Task: estimate the r2SCAN result for Ni4InSn6(001) surface (#121) (14.1 Å thick).
Answer: E_surf 0.5 J m⁻²

Task: estimate the PET-OMat-S (machine-learned potential) result for VW8Mo4(10-11) surface (#166) (11.4 Å thick).
Answer: E_surf 3.5 J m⁻²

Task: estimate the MACE-MPA-0 (machine-learned potential) result for Li substituting for Ni in NiB (Cmcm) (1 in 12).
Answer: ΔE_sub 0.4 eV

Q: What does HSE12s give for cubic copper(I) nitride?
A: The computed maximum bandgap in the neighbourhood of the Fermi energy is 1.163 eV and the computed energy separation between the highest filled and lowest empty states is 1.163 eV.
Experimentally, it has an optical gap of 1.92 eV (anti-ReO3, UV-vis absorption).

Q: What does HSE06 give for RhSn4(110) surface (#142) (6.6 Å thick)?
A: The computed band gap is 0.0 eV.

Task: estimate the LAK result for As substituting for Sn in Nb6IrSn (Pm-3) (1 in 4) (remark: doubtful: it includes the strain energy of another functional's geometry).
Answer: ΔE_sub -0.6 eV

Q: What does LDA give for the neutral point defect In_{Sn} in Cu4In3Sn (#25) (simulation box of 32 atoms)?
A: The average DOS within approximately ±0.4 eV of the Fermi level is 0.312 states/eV per atom.

Q: What does PBEsol give for WAlN2 (#156)?
A: The formation energy from the elements is -0.8 eV per atom.

Task: estimate the PBEsol+DMFT result for Mn5ZnGa4 (P4/mmm).
Answer: largest long-lived d-shell local moment in the paramagnetic state 2.637 μ_B and largest instantaneous d-shell magnetic moment 3.011 μ_B

Q: What does HSE06 give for Fr2SnI4(100) surface (#139) (9.2 Å thick)?
A: The average nearest-neighbor distance is 3.343 Å, the geometric slab thickness excluding atomic radii is 6.389 Å and the smallest interatomic separation is 3.008 Å.

Task: estimate the r2SCAN+D3(BJ) result for the point defect Ge_{P} in Ca4PBr5 (#12) (substituted fraction x = 1/4).
Answer: cell spin magnetic moment 1 μ_B and largest single-site spin moment (m_max) 0.410 μ_B

Task: estimate the PBEsol result for a neutral Br vacancy in RbO4Br (Pnma) (48-atom cell).
Answer: cell spin magnetic moment 3 μ_B and largest single-site spin moment (m_max) 0.530 μ_B

Task: estimate the PBEsol result for a (100) thin film of VRh8 (~8 Å thick ({110} of the parent cubic lattice), outermost Rh replaced by Co) (remark: doubtful).
Answer: net magnetization 0.7 μB per atom

Q: What does PBEsol give for a neutral S-on-Se antisite (site 2 of 3) in Zn7SSe6 (Imm2) (28-atom cell, from the pure elements)?
A: The formation enthalpy is -0.3 eV.

Q: What does r2SCAN give for the point defect Bi_{Mn} in K2MnH6 (#225) (substituted fraction x = 1/4)?
A: The largest single-site spin moment (m_max) is 2.564 μ_B.

Q: What does r2SCAN give for the point defect Ag_{Pd} (next to 6 Pd and 8 Sc) in Sc4RhPd3 (#123) (substituted fraction x = 1/12)?
A: The average DOS within approximately ±0.4 eV of the Fermi level is 0.621 states/eV per atom.

Q: What does BLYP give for the (110) surface of La2Ni (C2/m) (7.0 Å film)?
A: The average DOS within approximately ±0.2 eV of the Fermi level is 1.303 states/eV per atom.

Task: estimate the PBEsol result for AgZnBi (#12).
Answer: average DOS within approximately ±0.4 eV of the Fermi level 0.260 states/eV per atom

Task: estimate the PET-MAD-S 1.6 (machine-learned potential) result for V2Rh3 (#71).
Answer: volume per atom 14 A^3/atom

Task: estimate the WC result for NbWCo4 (#164).
Answer: average DOS within approximately ±0.4 eV of the Fermi level 1.494 states/eV per atom

Task: estimate the LDA result for a neutral F vacancy in NaHF2 (Pnnm) (32-atom cell).
Answer: cell spin magnetic moment 1 μ_B and largest single-site spin moment (m_max) 0.096 μ_B

Q: What does HSE06 give for rubidium tin trichloride (#11)?
A: The computed band gap is 3.9 eV.

Task: estimate the PBEsol result for silver(I) nitrate(001) surface (#18) (10.2 Å thick).
Answer: electron affinity χ 4.4 eV

Task: estimate the rVV10 result for ordered Hf0.5Zr0.5STe (#10).
Answer: formation energy from the elements -1.2 eV per atom